| Compound | Theory | Segregation energy per defect [eV] | Boundary energy [J/m²] |
|---|---|---|---|
| Σ5(310) molybdenum grain boundary with sulfur occupying interstitial position 1 | LDA (Quantum ESPRESSO, on a learned potential's structure, mesh ang: 32) | -2.56 | -0.84 |